Simulation summary

compound & space group & system & observed & method & remark & surface formation energy [J m-2] \\
\hline
CuAl2-type Zr2Fe & - & (101) face, 10.4 Å film & - & PBEsol & - & 2.04 \\
C1b NiMnSb & - & (110) face, 8.4 Å film & - & PBE & - & 1.18 \\
Hf2GaSi & Pmn21 & (100) surface, 5.6 Å film & - & PBE & doubtful: it includes the strain energy of another functional's geometry & 1.86 \\
Cs2IrCl6 & Fm-3m & (111) face, 5.8 Å film & - & PBE & doubtful: it includes the strain energy of another functional's geometry & 0.08 \\
Li6TeO6 & R-3 & (10-11) face, 15.0 Å film & - & PBE & - & 0.47 \\
In2Ga & I4/mmm & (001) face, 6.3 Å film & - & PBEsol & - & 0.49 \\
Sc2TiSiO7 & Cm & (010) face, 13.0 Å film & - & WC & doubtful: it includes the strain energy of another functional's geometry & 1.25 \\
low quartz (SiO2) & - & (0001) face, 9.1 Å film & SiO2 (quartz, P3121): mean surface energy 0.78 J/m² (powder) & MS2 & doubtful: it includes the strain energy of another functional's geometry & 2.44 \\